Q: What does r2SCAN give for a neutral germanium vacancy defect (Vac$_{Ge}$) (next to 5 Ge, 1 Hf, 1 Ti and 3 W) in HfTiWGe$_{6}$ (P2) (supercell of 36 atoms)?
A: The density of states within about 0.4 eV of the Fermi level is 0.354 states/eV per atom.

Q: What does r2SCAN give for Sc4RuZnGa2 (R-3m)?
A: The density of states within about 0.4 eV of the Fermi level is 0.439 states/eV per atom.

Q: What does HSE06 give for C substituting for N (next to 3 Cr and 3 Ti) in CrTi2ZrN4 (R3m) (1 in 16)?
A: The density of states within about 0.4 eV of the Fermi level is 0.228 states/eV per atom, the spin polarisation near the Fermi level is -21.18 %, the net spin moment of the cell is 8.546 μB and the largest spin moment on one atom is 2.435 μB.

Q: What does WC give for a neutral copper vacancy defect (Vac$_{Cu}$) (site 1 of 3) in Mg$_{4}$RhCu$_{3}$ (P4/mmm) (supercell of 32 atoms)?
A: The density of states within about 0.4 eV of the Fermi level is 0.393 states/eV per atom.

Task: estimate the r2SCAN result for Ti$_{3}$C$_{2}$As (P6$_{3}$/mmc).
Answer: density of states within about 0.4 eV of the Fermi level 0.417 states/eV per atom

Task: estimate the LDA result for a neutral nitrogen vacancy defect (Vac$_{N}$) (next to 1 Ga) in In$_{2}$Ga$_{2}$N$_{3}$As (R3m) (supercell of 32 atoms).
Answer: density of states within about 0.4 eV of the Fermi level 0.131 states/eV per atom

Q: What does r2SCAN give for Al substituting for Co (site 4 of 4) in MnFe2Co2 (P3m1) (25% Al)?
A: The density of states within about 0.4 eV of the Fermi level is 0.998 states/eV per atom, the spin polarisation near the Fermi level is -35.27 %, the net spin moment of the cell is 19.22 μB and the largest spin moment on one atom is 2.822 μB.

Q: What does r2SCAN give for Ti$_{6}$NO$_{2}$ (P$\bar{3}$1m)?
A: The density of states within about 0.4 eV of the Fermi level is 0.629 states/eV per atom.

Task: estimate the r2SCAN result for SrPdAuSn$_{2}$ (Cmme).
Answer: density of states within about 0.4 eV of the Fermi level 0.402 states/eV per atom

Q: What does mTASK give for a gallium-for-silicon substitution (Ga$_{Si}$) in ZrNi$_{2}$Si$_{2}$ (I4/mmm) (10% Ga doping)?
A: The density of states within about 0.4 eV of the Fermi level is 0.551 states/eV per atom.

Task: estimate the SG4 result for Zr substituting for Hf in HfTiAsP (P-6m2) (1 in 8).
Answer: density of states within about 0.4 eV of the Fermi level 0.343 states/eV per atom

Q: What does AM05 give for a molybdenum-for-vanadium substitution (Mo$_{V}$) in gamma-VH$_{2}$ (Fm$\bar{3}$m) (substitution level 1/16)?
A: The density of states within about 0.4 eV of the Fermi level is 0.510 states/eV per atom.

Task: estimate the r2SCAN result for a neutral carbon vacancy defect (Vac$_{C}$) in LaScC (Pmmn) (supercell of 36 atoms) (remark: doubtful: the average over energy may be far from the value at the Fermi level itself, and can even change the other way).
Answer: density of states within about 0.4 eV of the Fermi level 0.856 states/eV per atom

Q: What does HSE06 give for CaCu2Ge (P63/mmc)?
A: The density of states within about 0.4 eV of the Fermi level is 0.247 states/eV per atom.

Q: What does r2SCAN give for Co$_{7}$Ge$_{2}$Si$_{2}$ (P$\bar{6}$m2)?
A: The density of states within about 0.4 eV of the Fermi level is 0.749 states/eV per atom, the spin polarisation near the Fermi level is -43.76 % and the largest spin moment on one atom is 1.826 μB.

Q: What does MS-PBEl give for neutral boron at an interstitial site (B$_{i}$) in ScPd$_{14}$Zn (P4/mmm) (supercell of 32 atoms)?
A: The density of states within about 0.4 eV of the Fermi level is 0.940 states/eV per atom.

In the lab, SrRuO3 (perovskite, Pnma) shows an ordered moment of 1.4 μB (for Ru, neutron diffraction).
Q: What does BEEF-vdW give for SrRuO$_{3}$ (R$\bar{3}$c)?
A: The density of states within about 0.4 eV of the Fermi level is 0.422 states/eV per atom, the spin polarisation near the Fermi level is -38.08 % and the largest spin moment on one atom is 1.393 μB.

Task: estimate the HSE06 result for a neutral germanium vacancy defect (Vac$_{Ge}$) (site 4 of 4) in La$_{2}$FeGe$_{4}$ (Amm2) (supercell of 35 atoms).
Answer: density of states within about 0.4 eV of the Fermi level 0.317 states/eV per atom, spin polarisation near the Fermi level 0.34 %, net spin moment of the cell 13.76 μB and largest spin moment on one atom 2.835 μB

Task: estimate the PBEsol result for a calcium-for-strontium substitution (Ca$_{Sr}$) in SrZn$_{2}$Al$_{6}$ (P4/mmm) (substitution level 1/4) (remark: doubtful).
Answer: density of states within about 0.4 eV of the Fermi level 0.410 states/eV per atom

Q: What does optPBE-vdW give for Y$_{4}$Co$_{2}$Ni$_{6}$SiGe$_{7}$ (I$\bar{4}$2m)?
A: The density of states within about 0.4 eV of the Fermi level is 0.548 states/eV per atom, the spin polarisation near the Fermi level is -0.57 % and the largest spin moment on one atom is 0.706 μB.

Q: What does PBEsol give for a cobalt-for-nickel substitution (Co$_{Ni}$) in Rh$_{7}$Ni$_{2}$ (P$\bar{3}$1m) (substitution level 1/6)?
A: The density of states within about 0.4 eV of the Fermi level is 1.533 states/eV per atom, the spin polarisation near the Fermi level is -0.46 %, the net spin moment of the cell is 5.929 μB and the largest spin moment on one atom is 1.731 μB.

Task: estimate the PBEsol result for TiTaSb (I4/mmm).
Answer: density of states within about 0.4 eV of the Fermi level 0.647 states/eV per atom

Q: What does r2SCAN give for S substituting for B in TbIr3B2 (P6/mmm) (1 in 12)?
A: The density of states within about 0.4 eV of the Fermi level is 0.382 states/eV per atom, the spin polarisation near the Fermi level is -20.36 %, the net spin moment of the cell is 35.96 μB and the largest spin moment on one atom is 5.835 μB.

Task: estimate the optB88-vdW result for a neutral selenium vacancy defect (Vac$_{Se}$) (site 5 of 5) in Hf$_{2}$TaSSe$_{5}$ (P3m1) (supercell of 36 atoms).
Answer: density of states within about 0.4 eV of the Fermi level 0.386 states/eV per atom